Computed values

crystal, system, theory, remark, result
transition state of the gas-phase reaction Ru(chd)(CO)2 + Si(OH)(NH2)3 → RuH(OSi(NH2)3)(chd)(CO)2, "singlet path; second reactant: a molecular model of a silanol on nitride; surface modeled: silicon nitride; chd: 1,3-cyclohexadiene", ωB97X-D3(BJ), -, absolute value of the imaginary frequency 1135 1/cm; Hirshfeld charge of the first reactant fragment 0.26 e
"TS(W(CO)₅ + CH₄ → WH(CH₃)(CO)₅, gas-phase oxidative addition)", singlet PES, ωB97X-D3(BJ), -, absolute value of the imaginary frequency 730 1/cm; Hirshfeld charge of the first reactant fragment 0.06 e
transition state of the gas-phase ligand exchange Ir(MeCp)(chd) + Al(CH3)3 → Ir(CH3)(chd) + Al(MeCp)(CH3)2, "singlet path, step 1 of 2; chd: 1,3-cyclohexadiene", ωB97X-D3(BJ), -, absolute value of the imaginary frequency 139 1/cm; r(Ir–Al) for the extra bond linking the two reactants 2.87 Å; Mayer bond order for the additional inter-reactant Ir-Al bond 0.15; Hirshfeld charge of the first reactant fragment 0.25 e
transition state of the gas-phase ligand exchange Pt(MeCp)(CH3)3 + SiH2I2 → Pt(MeCp)(CH3)2I + SiH2ICH3, singlet PES, ωB97X-D3(BJ), -, absolute value of the imaginary frequency 135 1/cm; r(Pt–Si) for the extra bond linking the two reactants 2.48 Å; Mayer bond order for the additional inter-reactant Pt-Si bond 0.29; r(Pt–H) for the extra bond linking the two reactants 1.82 Å; Mayer bond order for the additional inter-reactant Pt-H bond 0.30; Hirshfeld charge of the first reactant fragment 0.16 e
the transition state of the gas-phase silylation Nb(CH3)3Cl2 + SiH4 → Nb(SiH3)(CH3)2Cl2 + CH4, singlet path, ωB97X-D3(BJ), -, absolute value of the imaginary frequency 880 1/cm; r(Nb–H) for the extra bond linking the two reactants 1.85 Å; Mayer bond order for the additional inter-reactant Nb-H bond 0.30; Hirshfeld charge of the first reactant fragment -0.06 e
transition state of the gas-phase abstraction Rh(cod)Cp + OH → Rh(cyclo[CH2CH2CHCHCH2CHCHCH])Cp + H2O, "doublet path; cod: 1,5-cyclooctadiene", ωB97X-D3(BJ), -, absolute value of the imaginary frequency 1527 1/cm; r(Rh–O) for the extra bond linking the two reactants 2.39 Å; Mayer bond order for the additional inter-reactant Rh-O bond 0.38; Hirshfeld charge of the first reactant fragment 0.26 e; net spin population on the first reactant fragment 0.87
transition state of the gas-phase oxidative addition RhCp + HI → RhHCpI, along the triplet reaction path, ωB97X-D3(BJ), -, absolute value of the imaginary frequency 496 1/cm; Hirshfeld charge of the first reactant fragment -0.15 e; net spin population on the first reactant fragment 1.90
transition state of the gas-phase reaction HfCpCl3 + Si(OSiH3)3 → HfCpCl2 + SiCl(OSiH3)3, "doublet path; second reactant: a molecular model of an E′ centre, which is a threefold Si with an unpaired electron; surface modeled: silica", ωB97X-D3(BJ), -, absolute value of the imaginary frequency 76 1/cm; r(Hf–Si) for the extra bond linking the two reactants 3.05 Å; Mayer bond order for the additional inter-reactant Hf-Si bond 0.40; Hirshfeld charge of the first reactant fragment 0.01 e; net spin population on the first reactant fragment 0.70
transition state of the gas-phase reaction Hf(CH3O)(MeCp)2(CH3) + SiH3OH → Hf(OSiH3)(MeCp)2(CH3) + CH3OH, "singlet path; second reactant: a molecular model of a lone silanol, in its smallest model; surface modeled: silica", ωB97X-D3(BJ), -, absolute value of the imaginary frequency 406 1/cm; Hirshfeld charge of the first reactant fragment 0.09 e
the transition state of the gas-phase ligand exchange Rh(CH2CHCHCH2)Cp + AlCl3 → Rh(CH2CHCHCH2)Cl + AlCpCl2, "singlet path, step 1 of 2", ωB97X-D3(BJ), -, absolute value of the imaginary frequency 88 1/cm; Hirshfeld charge of the first reactant fragment 0.35 e
transition state of the gas-phase ligand exchange Si(CH3)3(N(CH3)2) + Zn(C2H5)2 → Si(CH2CH3)(CH3)3 + Zn(N(CH3)2)(C2H5), singlet PES, ωB97X-D3(BJ), -, absolute value of the imaginary frequency 162 1/cm; Hirshfeld charge of the first reactant fragment -0.11 e
the transition state of the gas-phase addition WOF4 + HI → W(OH)F4I, singlet path, ωB97X-D3(BJ), -, absolute value of the imaginary frequency 1128 1/cm; Hirshfeld charge of the first reactant fragment -0.14 e
"TS(RhCl(PF₃) + SiH₂Cl₂ → Rh(SiH₂Cl)Cl₂(PF₃), gas-phase oxidative addition)", along the triplet reaction path, ωB97X-D3(BJ), -, absolute value of the imaginary frequency 95 1/cm; Hirshfeld charge of the first reactant fragment 0.11 e; net spin population on the first reactant fragment 1.89
transition state of the gas-phase abstraction Pt(acac)2 + H → Pt(CH3C(O)CHC(CH2)O)(acac) + H2, doublet path; acac: acetylacetonate, ωB97X-D3(BJ), -, absolute value of the imaginary frequency 1495 1/cm; Hirshfeld charge of the first reactant fragment 0.01 e; net spin population on the first reactant fragment 0.55
activated complex in the gas-phase protolytic reaction between TiBr₄ and CH₃OH that yields Ti(CH₃O)Br₃ and HBr, singlet PES, ωB97X-D3(BJ), -, absolute value of the imaginary frequency 845 1/cm; Hirshfeld charge of the first reactant fragment -0.09 e
transition state of the gas-phase abstraction Ru(dmbd)(CO)3 + H → Ru(CH3C(CH2)C(CH2)CH2)(CO)3 + H2, "doublet path; dmbd: 2,3-dimethylbutadiene", ωB97X-D3(BJ), -, absolute value of the imaginary frequency 1447 1/cm; Hirshfeld charge of the first reactant fragment 0.01 e; net spin population on the first reactant fragment 0.58
the transition state of the gas-phase protolysis BCl3 + CH3CH(CH3)OH → BCl2OCH(CH3)2 + HCl, singlet path, ωB97X-D3(BJ), -, absolute value of the imaginary frequency 1050 1/cm; Hirshfeld charge of the first reactant fragment -0.22 e
transition state of the gas-phase silylation Ir(EtCp)(chd) + SiH4 → Ir(SiH3)(chd) + EtCpH, "singlet path; EtCpH: 1-ethylcyclopentadiene, chd: 1,3-cyclohexadiene", ωB97X-D3(BJ), -, absolute value of the imaginary frequency 728 1/cm; r(Ir–H) for the extra bond linking the two reactants 1.66 Å; Mayer bond order for the additional inter-reactant Ir-H bond 0.54; Hirshfeld charge of the first reactant fragment 0.14 e
transition state of the gas-phase oxidative addition MoCp(CO)(NO) + CH3CH2I → Mo(C2H5)CpI(CO)(NO), singlet PES, ωB97X-D3(BJ), -, absolute value of the imaginary frequency 476 1/cm; Hirshfeld charge of the first reactant fragment -0.08 e
transition state of the gas-phase oxidative addition Rh(acac)(CO) + N2H4 → Rh(acac)(NH2)2(CO), singlet path; acac: acetylacetonate, ωB97X-D3(BJ), spin-contaminated, absolute value of the imaginary frequency 1070 1/cm; Hirshfeld charge of the first reactant fragment -0.01 e; magnitude of the net spin population on the first reactant's atoms 0.42
transition state of the gas-phase protolysis IrCp(CO)2 + HCOOH → Ir(HCOO)(CO)2 + CpH, singlet PES, ωB97X-D3(BJ), -, absolute value of the imaginary frequency 1532 1/cm; Hirshfeld charge of the first reactant fragment 0.03 e
transition state of the gas-phase protolysis RuCp2 + N2H4 → Ru(NH2NH)Cp + CpH, singlet PES, ωB97X-D3(BJ), -, absolute value of the imaginary frequency 1542 1/cm; Hirshfeld charge of the first reactant fragment -0.15 e
transition state for the gas-phase abstraction reaction SiH₃I + H → SiH₃ + HI, doublet pathway, ωB97X-D3(BJ), -, absolute value of the imaginary frequency 188 1/cm; Hirshfeld charge of the first reactant fragment -0.01 e; net spin population on the first reactant fragment 0.63
TS for the homogeneous vapor-phase exchange of ligands that converts Ti(CH₃)Cl₃ and SiH₂Cl₂ into TiCl₄ and SiH₂ClCH₃, singlet PES, ωB97X-D3(BJ), -, absolute value of the imaginary frequency 155 1/cm; r(Ti–Si) for the extra bond linking the two reactants 2.63 Å; Mayer bond order for the additional inter-reactant Ti-Si bond 0.37; r(Ti–H) for the extra bond linking the two reactants 2.00 Å; Mayer bond order for the additional inter-reactant Ti-H bond 0.26; Hirshfeld charge of the first reactant fragment -0.03 e
TS for the abstraction AlH(CH₃)₂ + CH₃ → AlH(CH₂)(CH₃) + CH₄ in the gas phase, doublet pathway, ωB97X-D3(BJ), -, absolute value of the imaginary frequency 1658 1/cm; Hirshfeld charge of the first reactant fragment 0.00 e; net spin population on the first reactant fragment 0.46
TS for the homogeneous vapor-phase exchange of ligands that converts GeCl₄ and Al(CH₃)₃ into GeCl₃CH₃ and Al(CH₃)₂Cl, singlet PES, ωB97X-D3(BJ), -, absolute value of the imaginary frequency 160 1/cm; Hirshfeld charge of the first reactant fragment 0.07 e
TS for the gas-phase reaction of HfI₄ with SiH(OSiH₃)₃ to give HfHI₃ and SiI(OSiH₃)₃, singlet path; second reactant: a molecular model of a hydride; surface modeled: silica, ωB97X-D3(BJ), "another of the model's groups binds in the highest saddle, which may lie too low", absolute value of the imaginary frequency 60 1/cm; r(Hf–Si) for the extra bond linking the two reactants 2.85 Å; Mayer bond order for the additional inter-reactant Hf-Si bond 0.22; r(Hf–O) for the extra bond linking the two reactants 2.25 Å; Mayer bond order for the additional inter-reactant Hf-O bond 0.36; Hirshfeld charge of the first reactant fragment 0.00 e
transition state of the gas-phase reaction HfCp2Cl2 + HOSiH2OSiH2OH → Hf(OSiH2OSiH2OH)Cp2Cl + HCl, singlet path; path: proton relay through the neighboring OH; second reactant: a molecular model of a pair of neighbouring silanols; surface modeled: silica, ωB97X-D3(BJ), -, absolute value of the imaginary frequency 528 1/cm; Hirshfeld charge of the first reactant fragment -0.03 e
activated complex of the gas-phase reaction in which SiH₂Cl₂ silylates NbCl₅ to yield Nb(SiHCl₂)Cl₄ and HCl, singlet PES, ωB97X-D3(BJ), -, absolute value of the imaginary frequency 335 1/cm; r(Nb–H) for the extra bond linking the two reactants 2.09 Å; Mayer bond order for the additional inter-reactant Nb-H bond 0.14; r(Nb–Cl) for the extra bond linking the two reactants 2.95 Å; Mayer bond order for the additional inter-reactant Nb-Cl bond 0.27; Hirshfeld charge of the first reactant fragment -0.08 e
TS for the abstraction IrCl₃ + CH₃ → IrCl₂ + CH₃Cl in the gas phase, quartet path, ωB97X-D3(BJ), -, absolute value of the imaginary frequency 459 1/cm; r(Ir–C) for the extra bond linking the two reactants 2.10 Å; Mayer bond order for the additional inter-reactant Ir-C bond 0.58; r(Ir–H) for the extra bond linking the two reactants 1.88 Å; Mayer bond order for the additional inter-reactant Ir-H bond 0.25; Hirshfeld charge of the first reactant fragment -0.23 e
the transition state of the gas-phase protolysis SiHCl3 + CH3CH(CH3)OH → SiCl3OCH(CH3)2 + H2, singlet path, ωB97X-D3(BJ), -, absolute value of the imaginary frequency 1368 1/cm; r(Si–H) for the extra bond linking the two reactants 1.87 Å; Mayer bond order for the additional inter-reactant Si-H bond 0.19; Hirshfeld charge of the first reactant fragment -0.18 e
transition state of the gas-phase reaction Ru(tmm)(CO)2 + Si(NH2)(OSiH3)3 → RuH(NHSi(OSiH3)3)(tmm)(CO)2, singlet path; second reactant: a molecular model of an amino group on oxide; surface modeled: silicon oxynitride; tmm: trimethylenemethane, ωB97X-D3(BJ), -, absolute value of the imaginary frequency 733 1/cm; r(C–H) for the extra bond linking the two reactants 1.82 Å; Mayer bond order for the additional inter-reactant C-H bond 0.18; Hirshfeld charge of the first reactant fragment 0.30 e